Computed values

According to r2SCAN+rVV10, trigonal LiMn<sub>2</sub>Zn<sub>2</sub>P<sub>3</sub> (space group #156) has a ρ of 4.03 g/cc and an E<sub>coh</sub> of 3.30 eV per atom.
According to r2SCAN, trigonal SrTiTeO<sub>6</sub> (space group #149) has a compression modulus of 103 GPa.
At the a fit to the RPA's screening (on r2SCAN's bands) level, rhombohedral Ge<sub>2</sub>SbTe<sub>2</sub> (space group #160) shows a range-separation parameter μ of 1.18 Å⁻¹.
According to PBE, orthorhombic RbNaFe<sub>2</sub>O<sub>4</sub> (space group #20) has a ρ of 3.69 g/cc, a ΔE vs. competing phases of 39 meV/atom and an E<sub>coh</sub> of 4.50 eV per atom.